## *CH<sub>3</sub>Cl → *CH<sub>3</sub> + *Cl over Mo(111)
rev-vdW-DF2 results
C-Cl distance in the transition state (breaking bond): 2.04 Å
magnitude of the transition state's imaginary frequency (rigid slab): 267 cm-1
net Bader charge on the adsorbate in the transition state: -0.31 e
zero-point correction to the forward barrier: -0.08 eV

## *CH<sub>3</sub>Cl → *CH<sub>3</sub> + *Cl over W(110)
rev-vdW-DF2 results
remark: a structure isn't fully relaxed
C-Cl distance in the transition state (breaking bond): 2.43 Å
magnitude of the transition state's imaginary frequency (rigid slab): 166 cm-1
net Bader charge on the adsorbate in the transition state: -0.48 e
zero-point correction to the forward barrier: -0.11 eV